{"formula": "Sn5Hf3B4N4", "sg": "Cm, monoclinic", "xc": "PET-OMat-S (machine-learned potential)", "remark": "doubtful: it relaxed to a cell whose proportions differ from the given one's by over 8%", "average volume per atom [A^3/atom]": 17}
{"formula": "AgDyTe2", "sg": "P-421m, tetragonal", "xc": "GGA-PBEsol", "average volume per atom [A^3/atom]": 28}
{"formula": "SnAlTe", "sg": "C2/m, monoclinic", "xc": "r2SCAN+D3(BJ)", "average volume per atom [A^3/atom]": 33}
{"formula": "YbLuO2Cl2", "sg": "P2/m", "xc": "r2SCAN+D3(BJ)", "average volume per atom [A^3/atom]": 18}
{"formula": "InMgCa3", "sg": "Cmcm, orthorhombic", "xc": "PET-OMAD-S (machine-learned potential)", "average volume per atom [A^3/atom]": 31}
{"formula": "Cd3Hg2SeTe4", "sg": "Cm", "xc": "Stillinger-Weber (force field)", "average volume per atom [A^3/atom]": 33}
{"formula": "Zn6HgMgS4Se4", "sg": "Fmm2, orthorhombic", "xc": "r²SCAN", "average volume per atom [A^3/atom]": 22}
{"formula": "Nb2S", "sg": "C2/m", "xc": "r²SCAN", "average volume per atom [A^3/atom]": 18}